DFT results

When a Na dopant on a Si site in zinc-blende GeSi (space group F-43m) is calculated with DD-RSH-CAM, the minimum Na–Ge interatomic distance in charge state +1 is 2.66 Å, the off-centre displacement of the Na atom at charge +1 is 1.01 Å, the minimum Na–Ge interatomic distance in charge state 0 is 2.64 Å, the off-centre displacement of the Na atom at charge 0 is 1.08 Å, the minimum Na–Ge interatomic distance in charge state -2 is 2.66 Å and the off-centre displacement of the Na atom at charge -2 is 1.12 Å.